Computed values

compound  symmetry  case  method  remark  result
SnGe6Si  I-4  -  SevenNet-0 (machine-learned potential)  -  lowest zone-centre optic mode frequency (negative when imaginary) 64.19 cm⁻¹
CuSi2P3  Imm2  at 12 GPa  r²SCAN  -  lowest zone-centre optic mode frequency (negative when imaginary) 71.12 cm⁻¹; directionally averaged lattice thermal conductivity κL at room temperature 34.58 W/m·K; mean κ_lat of the monoisotopic crystal at room temperature 35.24 W/m·K
Au2BrI  P-421m  +1% uniaxial strain parallel to [110]  r2SCAN+D3(BJ)  -  lowest zone-centre optic mode frequency (negative when imaginary) 19.30 cm⁻¹
PbSn4S5  R-3m  -  MACE-MPA-0 (machine-learned potential)  -  lowest zone-centre optic mode frequency (negative when imaginary) -34.30 cm⁻¹
BaMnGa2Ge  P4/mmm  +2.4% biaxial strain in the (100) plane, other dimensions held  GGA-PBEsol  -  lowest zone-centre optic mode frequency (negative when imaginary) 94.55 cm⁻¹
CaLaAsTe  R3m  -  r²SCAN  -  lowest zone-centre optic mode frequency (negative when imaginary) 91.01 cm⁻¹; mean high-frequency relative permittivity 8.512; directionally averaged long-wavelength refractive index 2.917
In2Al2P3As  P-4m2  on the lattice of In2Ga2P3As  GGA-PBEsol  -  lowest zone-centre optic mode frequency (negative when imaginary) 48.54 cm⁻¹
MnFe2Al  Fm-3m  -  LDA  not the ground state  lowest zone-centre optic mode frequency (negative when imaginary) 241.9 cm⁻¹
galena (PbS)  -  +2% (111) biaxial strain, out-of-plane dimension fixed  LDA  -  lowest zone-centre optic mode frequency (negative when imaginary) 40.47 cm⁻¹
GaAl2N3  P3m1  external pressure of 3 GPa  GGA-PBEsol  -  lowest zone-centre optic mode frequency (negative when imaginary) 143.3 cm⁻¹; directionally averaged lattice thermal conductivity κL at room temperature 141.9 W/m·K; phonon thermal conductivity perpendicular to the c-axis at room temperature 170.6 W/m·K; c-axis lattice thermal conductivity at room temperature 84.72 W/m·K; mean κ_lat of the monoisotopic crystal at room temperature 150.2 W/m·K
SrZnO2  P3121  -  HISS  -  lowest zone-centre optic mode frequency (negative when imaginary) 45.22 cm⁻¹
Y2ZrO3  I4/mmm  keeping the Y2ZrN3 lattice  GGA-PBEsol  -  lowest zone-centre optic mode frequency (negative when imaginary) 118.9 cm⁻¹
TaNb2Ge6  C222  -  PET-OMat-S (machine-learned potential)  -  lowest zone-centre optic mode frequency (negative when imaginary) 93.50 cm⁻¹
NiAs-type IrSn  -  +1.5% (11-20) biaxial strain  optB88-vdW  -  lowest zone-centre optic mode frequency (negative when imaginary) 90.00 cm⁻¹
SrMg3SnN4  Cm  +2.25% (001) biaxial strain, out-of-plane dimension fixed  GGA-PBEsol  -  lowest zone-centre optic mode frequency (negative when imaginary) 47.35 cm⁻¹
BiSb3  R-3m  -  HISS  -  lowest zone-centre optic mode frequency (negative when imaginary) 41.53 cm⁻¹
YGaF6  Fm-3m  -  r²SCAN  -  lowest zone-centre optic mode frequency (negative when imaginary) -30.43 cm⁻¹
BaPdIn  P-6m2  -  LDA  -  lowest zone-centre optic mode frequency (negative when imaginary) 57.34 cm⁻¹
Au5SiSb  P4/mmm  -  MACE-MPA-0 (machine-learned potential)  -  lowest zone-centre optic mode frequency (negative when imaginary) 34.51 cm⁻¹
AgPbF6  P-1  keeping the AgSnF6 lattice  GGA-PBEsol  -  lowest zone-centre optic mode frequency (negative when imaginary) 81.27 cm⁻¹
Co5Pd  P-3m1  -  GGA-PBEsol  -  lowest zone-centre optic mode frequency (negative when imaginary) 72.53 cm⁻¹
NbPtAl2  P4/mmm  -  SevenNet-l3i5 (machine-learned potential)  -  lowest zone-centre optic mode frequency (negative when imaginary) 97.45 cm⁻¹
Ir2Ni2GeSi  P4mm  -  GGA-PBEsol  -  lowest zone-centre optic mode frequency (negative when imaginary) 75.92 cm⁻¹
In5AlN6  Cmmm  -  HSE  -  lowest zone-centre optic mode frequency (negative when imaginary) -242.7 cm⁻¹